[PBEsol on HSE06 geometries] wurtzite AlN (P63mc), Ca on Al's site next to Zr on Al's site, charge +1, spin 1/2, about C1 symmetry, nucleus: N with 4 Al at 1.85 to 1.91 Å, 2.78 Å from the atom with the most spin: ¹⁴N Fermi contact hyperfine constant = 1.72 MHz, nitrogen-14 anisotropic hyperfine parameter (A∥ − a)/2 = 3.24 MHz, ¹⁴N quadrupole coupling constant e²qQ/h = 0.08 MHz, atomic spin population (Voronoi partitioning) = 0.060 electrons